rhombohedral nickel oxide (NiO) in R-3m, (0001) plane strained biaxially by +1% by BLYP -> largest local magnetic moment (spin contribution) 1.336 μ_B [measured: unstrained NiO (NaCl type, rhombohedrally distorted, R-3m): ordered moment 1.8 μB (for Ni)]
triclinic bismuth manganese iron oxide (Bi4MnFe7O18) in P1 by r2SCAN -> largest local magnetic moment (spin contribution) 4.090 μ_B